Computed values

r2SCAN+rVV10 gives a C atom (in CH3; bonded to 3 H, and to 3 Ta of the surface; one of 2 alike) of reacted GaMe3 (split into CH3Ga (on Ta) and 2 × CH3 (on Ta)) on adsorbate-free Ta (110) facet (0.81 nm⁻² coverage) (remark: other products may be lower) a shortest C–H bond length of 1.10 Å, a d_max(C–H) of 1.12 Å, a closest C–Ta contact distance to the surface of 2.42 Å, a longest C–Ta bond length to the surface of 2.45 Å and a height above the topmost non-hydrogen atom of the adsorbate-free surface of 1.7 Å.